DFT results

compound & space group & case & functional & mean outward NN displacement Δr around the defect [angstrom] & maximum host-atom displacement Δr$_{max}$ [angstrom] \\
\hline
tetragonal Sc$_3$RhAu$_2$ & P4/mmm, #123 & neutral gold on the rhodium site, 24 atoms per supercell & r2SCAN meta-GGA & 0.045 & 0.058 \\
monoclinic Ga$_7$P$_2$As$_4$Sb & Cm, #8 & neutral phosphorus on the gallium site (site 7 of 7), 42 atoms per supercell & DFT (PBEsol) & -0.003 & 0.203 \\
tetragonal Au$_{14}$AgAl & P4/mmm, #123 & neutral gold-site vacancy (site 4 of 5), 32 atoms per supercell & r2SCAN meta-GGA & -0.072 & 0.087 \\
rhombohedral In$_3$Ga$_4$As$_7$ & R3, #146 & neutral arsenic on the indium site, 28 atoms per supercell & r2SCAN meta-GGA & -0.001 & 0.045 \\
trigonal Y$_2$Cu$_2$GeSn & P3m1, #156 & neutral yttrium-site vacancy (site 1 of 2), 24 atoms per supercell & r2SCAN meta-GGA & -0.058 & 0.281 \\
trigonal RaSr$_2$S$_3$ & P$\bar{3}$m1, #164 & neutral strontium on the radium site, 24 atoms per supercell & r2SCAN meta-GGA & -0.111 & 0.111 \\
monoclinic HfSnS$_2$Se$_2$ & C2, #5 & neutral sulfur on the tin site, 24 atoms per supercell & r2SCAN meta-GGA & -0.023 & 0.301 \\
AuCu5Sn4 & P1 & neutral Cu vacancy (next to 4 Cu and 6 Sn), 30-atom cell & r2SCAN meta-GGA & -0.014 & 0.394 \\